Simulation summary

Crystal; Theory; Remark; Formation energy (against HCl(g), SiH4(g) and H2(g)) [eV]
SiCl3 adsorbed on the Mo (111) facet; rev-vdW-DF2; "this method missed its lab check; some starts fell apart, so it may be short-lived"; -5.03